Calculated properties

| compound | space group | theory | mean distance from the Mo site to its 12 nearest neighbours [Å] |
|---|---|---|---|
| Pd8Mo3Nb | C2/m, #12 | GGA-PBEsol | 2.744 |
| Mo4Si3Ge | C2/m, #12 | r²SCAN | 2.813 |
| Al7Mo | P2/m, #10 | r²SCAN | 2.785 |